With PET-MAD-S 1.6 (machine-learned potential), we obtain for neutral N at an interstitial site (N(i)) in Zn2NbTi (space group P4/mmm, No. 123) (32-atom host supercell, chemical potentials taken from the elemental phases) an E_form of -1.8 eV.
Calculations on a neutral Te monovacancy (V(Te)) (site 1 of 7) in Mo3WSTe7 (space group Cm, No. 8) (24-atom host supercell, chemical potentials taken from the elemental phases) with GAM (remark: doubtful: it includes the strain energy of another functional's geometry) yield an E_form of 1.9 eV.